* zinc-blende InP (space group F-43m), Nb on In's site, charge +2: r2SCAN diagonal element of the isotropic on-site force-constant matrix of Nb 16.4 eV/Å²